Pd₅Ni in P4/mmm, (101) surface, film thickness 10.6 Å by HSE06 => work function Φ 4.61 eV
Ti2MoPd in Fm-3m, (110) surface, 8.8 Å film by r2SCAN => work function Φ 4.47 eV